Ti guest atoms at the symmetric (11-24)[1-100] tilt boundary of hcp Ru (dopant on Ru site, 3.1 dopant atoms/nm²) was studied in DFT-r2SCAN, where its closest Ti-Ru approach equals 2.75 Å, its Bader charge on the titanium solute equals 1.45 e and its solute-induced expansion normal to the boundary (relative to the clean boundary) equals 0.06 Å. Within DFT-r2SCAN, Ti on the Al site at the Σ3 (112)[1-10] symmetric tilt grain boundary of CsCl-type RuAl (areal solute density 4.59 atoms/nm²) is found to have a closest Ti-Ru approach of 2.55 Å, a closest Ti-Al approach of 3.01 Å, a Bader charge on the titanium solute of 1.47 e and a solute-induced expansion normal to the boundary (relative to the clean boundary) of 0.06 Å.